We ran harmonic transition-state theory on rev-vdW-DF2 on the reaction Ru(CH2CHCH2)2(cod)* → Ru(CH2CHCH2)2* + cod* on Ru(0001) precovered with 7.5 CO per nm² (1.59 nm² cell, cod: 1,5-cyclooctadiene) (remark: this method missed its lab check on clean surfaces' barriers; only an estimate, as no saddle converged; may be too fast, as any rise to the separated fragments isn't counted) and found that its log10(k<sub>f</sub>/s⁻¹) at 200 °C is -10.9, its log10(k<sub>f</sub>/s⁻¹) at 300 °C is -6.5, its log10(k<sub>f</sub>/s⁻¹) at 400 °C is -3.4 and its decadic logarithm of the reactive sticking coefficient at 300 °C in the absence of blocking by the layer is -9.0.